Computed values

Within r2SCAN meta-GGA, CdCu2SiSe2S2 (space group Pmn2_1, No. 31) (temperature: 300) is found to have a lattice thermal conductivity in its best direction at 300 K by the Boltzmann equation in r2SCAN of 3.20 W/(m K), a mean lattice thermal conductivity with one isotope of each element at 300 K by the Boltzmann equation in r2SCAN of 2.86 W/(m K), a share of the heat-carrying phonons' scattering that is by four-phonon collisions at 300 K by the Boltzmann equation in r2SCAN of 15.0 %, a free path beyond which half of the heat is carried at 300 K by the Boltzmann equation in r2SCAN of 116.3 nm, a lattice thermal conductivity along a at 300 K by the Boltzmann equation in r2SCAN of 3.17 W/(m K) and a lattice thermal conductivity along b at 300 K by the Boltzmann equation in r2SCAN of 2.11 W/(m K).